Computed values

According to r2SCAN, Sr6In2P [P21/c] has a main component V_zz of the EFG tensor at In of 12.0 ×10²¹ V/m², an asymmetry parameter of the electric field gradient at In of 0.78, a magnitude of e²qQ/h at the In site of 225 MHz, a frequency of the uppermost In NQR line of 35.5 MHz, a main component V_zz of the EFG tensor at P of -1.21 ×10²¹ V/m² and an asymmetry parameter of the electric field gradient at P of 0.42.
According to r2SCAN, Zn5SeS4 [I-4m2] has a one-dimensional rms displacement of Zn atoms at 0 K of 0.047 Å, a one-dimensional rms displacement of Se atoms at 0 K of 0.041 Å and a one-dimensional rms displacement of S atoms at 0 K of 0.049 Å.